First-principles data

r2SCAN meta-GGA gives substitutional Ni on the Si site at the coherent C54 TiSi2(001)/O-terminated α-quartz SiO2(0001) interface (one solute atom per 0.59 nm², matched at 1:1 surface cells, rotated by 0.1°, SiO2 strained by -2.9% and -3.4%, with a the shortest axis and c the longest) (remark: not checked against measurements; an idealized interface, with no sites tried inside the SiO2; the host has moments that may be an artifact; the conductor would break within itself first; the fracture surfaces are metastable; the bare oxygen-rich face may have a lower form) a free-surface segregation energy from a substitutional site in bulk TiSi2 (negative if bound) (solute on the TiSi2 fracture surface) of -1.77 eV.